{"formula": "decomposition of surface-bound BH2OH to surface-bound BHOH and hydrogen adatom on Mo(321)", "xc": "RPBE//rev-vdW-DF2", "remark": "not checked against measurements", "reaction energy at infinite separation of the adsorbed species [eV]": -0.65}
{"formula": "surface reaction CH3C(C)CC(CH2)CH2* + O* ⟶ CH3C(C)CC(CH)CH2* + OH* on the Ru(10-15) slab", "xc": "r2SCAN+rVV10//rev-vdW-DF2", "remark": "not checked against measurements", "reaction energy at infinite separation of the adsorbed species [eV]": 0.29}
{"formula": "reaction Ni(CH2CHCH)* → Ni* + CH2CHCH* on Al/Ni-terminated NiAl(110)", "xc": "rev-vdW-DF2", "remark": "this method puts whole depositions too far uphill", "reaction energy at infinite separation of the adsorbed species [eV]": 0.49}
{"formula": "decomposition of surface-bound CCHO to surface-bound CCO and hydrogen adatom on Ir(211)", "xc": "RPBE//rev-vdW-DF2", "remark": "not checked against measurements", "reaction energy at infinite separation of the adsorbed species [eV]": -0.36}
{"formula": "amorphous SiO2 with 4.1 OH per nm²", "case": "reaction O-H* + HfCl4 → O-HfCl3* + HCl at a full inhibitor layer of bis(dimethylamino)dimethylsilane (bound by SiMe2(NMe2)2 + H* → SiC4H12N* + C2H7N; 2.1 per nm²), less one molecule per cell,, 1.45 nm² cell", "xc": "optB88-vdW//r2SCAN+rVV10", "remark": "not checked against measurements; one patch of a glass that a learned potential made; the reference layer relaxed to a lower form; the slab has a lower form", "ΔEr for non-interacting reactants going to non-interacting products [eV]": -0.58}